crystal  system  theory  remark  result
amorphous In-Ga-Zn oxide (In:Ga:Zn = 2:3:1)  O atom (bonded to 1 In and 2 Ga; to 1 In, 2 Ga and 1 Zn without the defect; 3.04 Å from the defect) at interstitial H (charge -1; as a hydroxyl; nearest metals Zn at 2.3 Å, Zn at 2.4 Å, In at 2.6 Å, Ga at 2.6 Å and Ga at 2.7 Å)  LAK on r²SCAN geometries  such values missed their lab check; a learned potential made the glass; metals trap two of the electrons, and in HSE06 such forms are almost never as stable as charge +1; includes a lasting rearrangement of the glass  quadrupole coupling C_Q of ¹⁷O 3.07 MHz
amorphous In-Ga mixed oxide with a molar In-to-Ga ratio of 3:1  O atom (neighbours Ga at 1.96 Å (which has 4 O), Ga at 1.97 Å (4 O), In at 2.17 Å (4 O); 2.24 Å from the defect) at an O vacancy (charge +2; the missing O was bonded to 3 In and 1 Ga; nearest metals Ga at 2.0 Å, In at 2.3 Å, In at 2.7 Å, In at 2.8 Å and In at 3.1 Å)  HSE06 on r²SCAN geometries  such values missed their lab check; a learned potential made the glass; the sign means little, as η is near 1  quadrupole coupling C_Q of ¹⁷O 5.28 MHz; field-gradient asymmetry η 0.83
In-Ga-Zn oxide (amorphous, 2:1:2 metal atomic ratio)  O atom (bonded to 3 In and 1 Zn; 2.87 Å from the defect) at an O vacancy (charge 0; the missing O was bonded to 2 Ga and 1 Zn; nearest metals Ga at 1.3 Å, Zn at 1.9 Å, Ga at 2.7 Å, Zn at 2.8 Å and In at 3.4 Å)  LAK on r²SCAN geometries  such values missed their lab check; a learned potential made the glass; includes a lasting rearrangement of the glass; the sign means little, as η is near 1  quadrupole coupling C_Q of ¹⁷O 1.81 MHz
amorphous In-Ga mixed oxide with a molar In-to-Ga ratio of 1:2  O atom (bonded to 1 In and 2 Ga at 1.82 to 2.14 Å), defect-free, quenched sample 7  LAK on r²SCAN geometries  such values missed their lab check; a learned potential made the glass  quadrupole coupling C_Q of ¹⁷O 3.97 MHz
amorphous Ga-Zn oxide (Ga:Zn = 1:5)  O atom (bonded to 4 Zn; 3.24 Å from the defect) at an O vacancy (charge 0; the missing O was bonded to 4 Zn; nearest metals Zn at 1.6 Å, Zn at 1.7 Å, Zn at 1.7 Å, Zn at 2.0 Å and Zn at 3.1 Å)  LAK on r²SCAN geometries  such values missed their lab check; a learned potential made the glass  quadrupole coupling C_Q of ¹⁷O 2.12 MHz
amorphous In-Zn oxide (In:Zn = 5:1)  O atom (bonded to 3 In and 1 Zn at 2.04 to 2.24 Å), defect-free, quenched sample 5  LAK on r²SCAN geometries  such values missed their lab check; a learned potential made the glass  quadrupole coupling C_Q of ¹⁷O 3.09 MHz
In-Ga-Zn oxide (amorphous, 1:3:6 metal atomic ratio)  O atom (bonded to 2 In and 2 Zn; 3.23 Å from the defect) at an O vacancy holding two H (charge +2; as one H on metal and a hydroxyl; the missing O was bonded to 3 In and 1 Zn; nearest metals In at 2.2 Å, In at 2.4 Å, Zn at 2.5 Å, In at 3.1 Å and In at 3.2 Å)  r²SCAN  such values missed their lab check; a learned potential made the glass  quadrupole coupling C_Q of ¹⁷O -2.43 MHz; field-gradient asymmetry η 0.87
In-Ga-Zn oxide (amorphous, 1:1:2 metal atomic ratio)  O atom (neighbours Ga at 1.82 Å (which has 4 O), Zn at 1.93 Å (4 O), Ga at 1.93 Å (4 O); 2.91 Å from the defect) at an O vacancy (charge 0; the missing O was bonded to 2 In and 1 Ga; nearest metals Ga at 1.5 Å, In at 1.7 Å, In at 2.2 Å, Ga at 3.3 Å and Ga at 3.5 Å)  HSE06 on r²SCAN geometries  such values missed their lab check; a learned potential made the glass  quadrupole coupling C_Q of ¹⁷O 5.35 MHz; field-gradient asymmetry η 0.72
am-Ga₂O₃  O atom (bonded to 3 Ga at 1.80 to 1.92 Å), defect-free, quenched sample 5  r²SCAN with semicore states  such values missed their lab check; a learned potential made the glass  quadrupole coupling C_Q of ¹⁷O 4.91 MHz
amorphous Ga-Zn mixed oxide with a molar Ga-to-Zn ratio of 5:1  O atom (bonded to 2 Ga and 1 Zn; 3.75 Å from the defect) at an O vacancy (charge 0; the missing O was bonded to 3 Ga; nearest metals Ga at 1.5 Å, Ga at 1.8 Å, Ga at 2.4 Å, Zn at 3.2 Å and Ga at 3.5 Å)  r²SCAN  such values missed their lab check; a learned potential made the glass  quadrupole coupling C_Q of ¹⁷O 6.35 MHz; field-gradient asymmetry η 0.67
amorphous In-Ga-Zn oxide (In:Ga:Zn = 5:1:6)  O atom (bonded to 1 In and 3 Zn; 3.09 Å from the defect) at two interstitial H from a split H2 (charge 0; as one H on metal and a hydroxyl; the metals nearest to either H are Zn at 1.7 Å, Zn at 1.8 Å, In at 2.7 Å, Zn at 2.7 Å and Zn at 2.7 Å)  HSE06 on r²SCAN geometries  such values missed their lab check; a learned potential made the glass; the sign means little, as η is near 1  quadrupole coupling C_Q of ¹⁷O 2.96 MHz
amorphous In-Ga mixed oxide with a molar In-to-Ga ratio of 1:5  O atom (bonded to 2 In and 1 Ga at 1.90 to 2.26 Å), defect-free, quenched sample 6  r²SCAN with semicore states  such values missed their lab check; a learned potential made the glass  quadrupole coupling C_Q of ¹⁷O 4.94 MHz
amorphous In-Ga-Zn oxide (In:Ga:Zn = 1:2:1)  O atom (bonded to 2 In and 1 Ga; 2.66 Å from the defect) at an O vacancy (charge +2; the missing O was bonded to 2 In, 1 Ga and 1 Zn; nearest metals Ga at 2.1 Å, In at 2.3 Å, Zn at 2.6 Å, In at 3.1 Å and Zn at 3.3 Å)  LAK on r²SCAN geometries  such values missed their lab check; a learned potential made the glass  quadrupole coupling C_Q of ¹⁷O 4.13 MHz
amorphous In-Zn oxide (In:Zn = 2:1)  O atom (bonded to 4 In and 1 Zn; to 3 In and 1 Zn without the defect; 3.93 Å from the defect) at interstitial H (charge -1; as a hydroxyl; nearest metals In at 2.6 Å, In at 2.8 Å, In at 2.8 Å, In at 2.8 Å and In at 3.2 Å)  r²SCAN  such values missed their lab check; a learned potential made the glass; it may ionize in a larger cell; metals trap two of the electrons, and in HSE06 such forms are almost never as stable as charge +1; includes a lasting rearrangement of the glass  quadrupole coupling C_Q of ¹⁷O 2.08 MHz; field-gradient asymmetry η 0.73
amorphous In-Ga-Zn oxide (In:Ga:Zn = 4:2:3)  O atom (bonded to 2 In and 1 Ga; 3.41 Å from the defect) at an O vacancy (charge +2; the missing O was bonded to 2 In, 1 Ga and 1 Zn; nearest metals In at 2.1 Å, Zn at 2.3 Å, Ga at 2.5 Å, In at 2.7 Å and In at 3.4 Å)  HSE06 on r²SCAN geometries  such values missed their lab check; a learned potential made the glass  quadrupole coupling C_Q of ¹⁷O 3.69 MHz
amorphous In-Ga-Zn oxide (In:Ga:Zn = 3:2:1)  O atom (bonded to 3 In and 1 Ga; 2.98 Å from the defect) at an O vacancy (charge +2; the missing O was bonded to 3 In and 1 Ga; nearest metals In at 2.3 Å, In at 2.4 Å, Ga at 2.4 Å, In at 2.5 Å and Ga at 3.7 Å)  LAK on r²SCAN geometries  such values missed their lab check; a learned potential made the glass  quadrupole coupling C_Q of ¹⁷O -1.80 MHz
In-Ga-Zn oxide (amorphous, 5:1:3 metal atomic ratio)  O atom (of a hydroxyl; neighbours Ga at 1.87 Å (which has 4 O), In at 2.18 Å (5 O); H at 0.990 Å; 0.99 Å from the defect) at interstitial H (charge +1; as a hydroxyl; nearest metals In at 2.5 Å, Ga at 2.5 Å, Zn at 2.9 Å, In at 2.9 Å and In at 3.1 Å)  HSE06 on r²SCAN geometries  such values missed their lab check; a learned potential made the glass; includes a lasting rearrangement of the glass  quadrupole coupling C_Q of ¹⁷O 4.95 MHz; field-gradient asymmetry η 0.74
amorphous In-Ga-Zn oxide (In:Ga:Zn = 2:1:3)  O atom (bonded to 2 In and 1 Zn; 3.19 Å from the defect) at interstitial H (charge -1; as H on metal; nearest metals Ga at 1.6 Å, In at 1.9 Å, Zn at 2.7 Å, Zn at 3.0 Å and Ga at 3.2 Å)  LAK on r²SCAN geometries  such values missed their lab check; a learned potential made the glass; usually not the lowest form at this charge  quadrupole coupling C_Q of ¹⁷O 5.34 MHz
amorphous Ga-Zn mixed oxide with a molar Ga-to-Zn ratio of 1:2  O atom (bonded to 2 Ga and 1 Zn; 3.05 Å from the defect) at an O vacancy (charge +2; the missing O was bonded to 2 Ga and 1 Zn; nearest metals Zn at 2.8 Å, Ga at 2.9 Å, Ga at 3.0 Å, Zn at 3.0 Å and Ga at 3.3 Å)  HSE06 on r²SCAN geometries  such values missed their lab check; a learned potential made the glass; includes a lasting rearrangement of the glass  quadrupole coupling C_Q of ¹⁷O 5.51 MHz
amorphous Ga-Zn mixed oxide with a molar Ga-to-Zn ratio of 1:1  O atom (bonded to 3 Ga at 1.88 to 1.90 Å), defect-free, quenched sample 3  LAK on r²SCAN geometries  such values missed their lab check; a learned potential made the glass  quadrupole coupling C_Q of ¹⁷O 4.91 MHz
low-density amorphous InGaZnO₄ (5.53 g/cm³)  O atom (bonded to 1 In and 2 Ga; 3.13 Å from the defect) at an O vacancy holding two H (charge 0; as two H on metals; the missing O was bonded to 3 In and 1 Ga; nearest metals Ga at 1.9 Å, In at 2.3 Å, In at 2.4 Å, In at 2.8 Å and Zn at 3.3 Å)  HSE06 on r²SCAN geometries  such values missed their lab check; a learned potential made the glass; includes a lasting rearrangement of the glass  quadrupole coupling C_Q of ¹⁷O 4.45 MHz
In-Ga-Zn oxide (amorphous, 3:1:1 metal atomic ratio)  O atom (bonded to 2 In and 2 Ga; 3.83 Å from the defect) at an O vacancy holding two H (charge +2; as one H on metal and a hydroxyl; the missing O was bonded to 2 In and 1 Ga; nearest metals Ga at 1.7 Å, In at 2.3 Å, In at 2.9 Å, In at 3.3 Å and Zn at 3.4 Å)  HSE06 on r²SCAN geometries  such values missed their lab check; a learned potential made the glass; includes a lasting rearrangement of the glass  quadrupole coupling C_Q of ¹⁷O 3.22 MHz
amorphous In-Ga mixed oxide with a molar In-to-Ga ratio of 2:1  O atom (bonded to 2 In and 1 Ga; 3.26 Å from the defect) at an O vacancy holding one H (charge -1; as H on metal; the missing O was bonded to 2 In and 2 Ga; nearest metals In at 1.9 Å, Ga at 1.9 Å, Ga at 2.1 Å, In at 2.6 Å and Ga at 3.5 Å)  r²SCAN  such values missed their lab check; a learned potential made the glass; metals trap two of the electrons, and in HSE06 such forms are almost never as stable as charge +1  quadrupole coupling C_Q of ¹⁷O 5.62 MHz; field-gradient asymmetry η 0.23
In-Ga-Zn oxide (amorphous, 4:1:1 metal atomic ratio)  O atom (bonded to 2 In and 1 Zn; to 2 In and 1 Ga without the defect; 1.54 Å from the defect) at an O vacancy (charge +2; the missing O was bonded to 2 In and 1 Zn; nearest metals Zn at 1.9 Å, In at 1.9 Å, In at 2.3 Å, In at 3.1 Å and In at 3.2 Å)  LAK on r²SCAN geometries  such values missed their lab check; a learned potential made the glass; the sign means little, as η is near 1  quadrupole coupling C_Q of ¹⁷O 4.79 MHz